Calculated properties

Substitutional Mn in germanium-I (at the measured lattice, charge -1, spin 2, about Cs symmetry, nucleus: Ge with 3 Ge at 2.43 to 2.44 Å and 1 Mn at 2.46 Å, 2.46 Å from the atom with the most spin) was studied in HSE06 (remark: the isotropic part lacks core polarization), where its principal HFCC A(⁷³Ge), smallest in magnitude equals 2.81 MHz, its intermediate-magnitude principal value of the ⁷³Ge hyperfine tensor equals 2.93 MHz and its principal component of A(⁷³Ge) with the largest absolute value equals 3.94 MHz.